DFT results

Compound & Space group & Functional & Result \\
\hline
Sr2Pd & Pnma & r2SCAN & magnetic moment 0.0 μB per atom \\
tetragonal CoRbF$_4$ & P4/mmm & r2SCAN & ρ 3.90 g/cm³; formation energy with respect to competing phases 25 meV/atom; E$_{coh}$ per atom 4.02 eV per atom \\